Simulation summary

At the rev-vdW-DF2//r2SCAN+rVV10 level, the etch step HCl(g) → Cl (on 1 Sn) + H (on 1 O) (HCl splitting its H-Cl bond, starting over Sn and O) on bare (110)-oriented rutile SnO2 surface (cell area 1.29 nm²) (remark: not checked against measurements; sensitive to the slab's thickness) shows a reaction energy ΔE_r (product relative to isolated reactants) of -2.14 eV.
At the rev-vdW-DF2//r2SCAN+rVV10 level, the etch step (*Si)GeCl3 + HCl(g) → *SiH + GeCl4(g) (HCl breaking the last Ge-Si back bond; once the site has reacted with 2 Cl2) on Si0.5Ge0.5(100) 2×1 with a single Cl bonded to each dimer atom (starting geometry around one Ge atom: Ge-Cl bonds of 2.17, 2.17 and 2.17 Å, Ge-Si bond of 2.52 Å, in a cell of 1.22 nm²) (remark: r2SCAN+rVV10 missed its lab check on barriers; a barrierless path may exist; a higher saddle may lie on the way; includes the strain of a crowded layer; one random arrangement of the alloy; the saddle covers only a later part of the step) shows a reaction barrier with respect to the adsorbed reactant of 0.53 eV, a transition-state energy vs. reactants at infinite separation of 0.33 eV and an overall barrier including desorption (largest rise from any state to a later one) of 0.53 eV.
According to PBE0-D3(BJ)//ωB97X-D3(BJ), the reaction IrOF4(g) + e⁻ → IrOF3⁺(g) + F(g) + 2e⁻ (remark: not checked against measurements) has a 0 K thermochemical threshold energy of 13.86 eV.
At the ωB97M-V//ωB97X-D3(BJ) level, the product complex of the gas-phase ligand exchange IrF6 + SiH3N(CH3)2 → Ir(N(CH3)2)F5 + SiH3F (on the quartet potential energy surface) (remark: not checked against measurements; strong spin-orbit coupling is left out) shows an enthalpy minus the summed enthalpies of the isolated reactants, all at 298 K of -267.3 kJ mol⁻¹.
At the harmonic transition-state theory on rev-vdW-DF2 level, the reaction CCHCHCHCCC* + O* → CCCHCHCCC* + OH* on Mo(110) (remark: this method missed its lab check on barriers; the barrier may be far too high, as the path may not begin at the reactant's lowest pose) shows a log10 of the forward reaction rate per site in s⁻¹ at unit coverages and 200 °C of -5.3, a log10 of the forward reaction rate per site in s⁻¹ at unit coverages and 300 °C of -2.0, a log10 of the forward reaction rate per site in s⁻¹ at unit coverages and 400 °C of 0.2 and a log10 of the site-normalized backward rate constant in s⁻¹ at unit coverages, 300 °C of 3.2.
According to rev-vdW-DF2, surface-bound C2H6 on silicon-terminated NiSi2(111) (remark: this method missed its lab check) has an adsorption energy E_ads (negative = bound) of -0.21 eV and a formation energy ΔE_f with respect to gaseous CH4 and H2 of 0.51 eV.
According to LAK with a full core hole on r2SCAN geometries, an O atom (of a hydroxyl; neighbours Zn at 1.94 Å (which has 4 O), In at 2.09 Å (5 O); H at 0.972 Å; 0.97 Å from the defect) at interstitial H (charge +1; as a hydroxyl; nearest metals In at 2.6 Å, Ga at 2.7 Å, Zn at 2.7 Å, Zn at 2.8 Å and Ga at 3.0 Å) in non-crystalline InGaZnO4 (broadened by 1 eV, energy scale aligned to the experimental peak of ZnO) (remark: not checked against measurements; a learned potential made the glass) has an O K-edge XANES peak cross-section (only peak) of 1.09 Mb.
At the PBEsol level, CuInP2S6 (monolayer, structure type CuInP2S6) (coherent single-domain switching under -1% biaxial strain, lattice vectors fixed) (remark: not checked against measurements) shows a switching barrier of 196.70 meV per 10-atom cell.
At the r2SCAN level, an interstitial H atom complexed with an interstitial H atom in monoclinic ZrO2 (charge 0, C1 symmetry, local vibrational mode: the highest of 4, mainly a stretch of H-H) shows an ω_harm of 4257 1/cm and a wavenumber ν̃ in the harmonic approximation for ²H on both H sites of the defect of 3012 1/cm.
At the HSE06 level, V_O near the interface of Al2O3 with cation-terminated In0.5Ga0.5As(001) (5.8 Å into the amorphous Al2O3 from interface 2, the lower cation-terminated (001) face of In0.5Ga0.5As against Al2O3, at a site bonded to 3 Al) (remark: one site in one model; a nearby site is lower; a lower state of another sort isn't counted; not converged with the cell's size; a lower structure may be missing; this method missed its lab check) shows an effective U for charge state +1 of -0.07 eV.
According to r2SCAN+rVV10//rev-vdW-DF2, the CCHCH2O + O → CCHCHO + OH reaction with all species adsorbed on Co(0001) (remark: the same calculation in rev-vdW-DF2 missed its lab check) has an E_TS − E_IS, with the reactants adsorbed separately as the initial state of 1.11 eV.
At the r2SCAN-D4//ωB97X-D3(BJ) level, the polar dissociation of an isolated BCl(NH2)2 molecule to BCl(NH2)⁺ and NH2⁻ by electron impact (remark: not checked against measurements) shows a 0 K thermochemical threshold energy of 11.62 eV.
At the HSE06 level, F on O's site next to F on O's site in α-quartz SiO2 (P3221) (charge -1, spin 1/2, about C1 symmetry, nucleus: F with 1 Si at 1.58 Å, part of the defect, 3.09 Å from the atom with the most spin) (remark: this charge is never the stable one) shows a site spin magnetisation (Voronoi-cell integration) of 0.000 electrons.
According to r2SCAN + Landauer transport, W at the (10-12)[1-210] symmetric tilt grain boundary in hcp Ru (substituting for Ru, 1.46 solute atoms per nm²) (remark: this method missed its lab check on pure metals' clean boundaries; may not be converged) has an additional specific resistance due to the solute of 0.003 fΩ m², a specific resistance of 0.547 fΩ m², an average probability of electron reflection of 48.8 % and a Landauer conductance per unit area of 0.8924 ×10¹⁵ S/m².
At the RPBE on r2SCAN geometries level, W substituted at the Ru position in non-crystalline Ru80P20 (site average) (remark: the same calculation in r2SCAN missed its lab check; a learned potential made the glass; sites were chosen for an easy hop of the host's atom) shows an E_a(vacancy hop) − E_a(Ru self-hop), from barrier difference minus vacancy binding of -0.21 eV.
According to PBE0-D3(BJ)//ωB97X-D3(BJ), the gas-phase dissociative ionization e⁻ + SiCpF3 → SiF3⁺ + Cp + 2 e⁻ (remark: not checked against measurements) has a 0 K thermochemical threshold energy of 12.59 eV.